First-principles data

We ran PBEsol on HSE06 geometries on Ca on Al's site next to Mg on Al's site in wurtzite AlN (P63mc) (charge -1, spin 1/2, about Cs symmetry, nucleus: Al with 4 N at 1.86 to 1.89 Å, 1.86 Å from the atom with the most spin, mean of 2 alike) and found that its ²⁷Al C_Q is -3.77 MHz and its net unpaired spin inside the atomic Voronoi polyhedron is 0.000 electrons.